Calculated properties

crystal, symmetry, case, method, lattice constant a [Å], lattice constant c [Å], mean distance from the doped site to its 3 nearest neighbours [Å], change in volume per atom [%]
HfTiO4, I-4m2, "F substituting for O (next to 2 Hf and 1 Ti), 1 in 20", DFT (PBE), 3.952, 10.19, 2.272, 1.940